DFT results

crystal, space group, theory, computed band gap [eV]
3R-MoS2, R3m, GW (G0W0@PBE), 1.21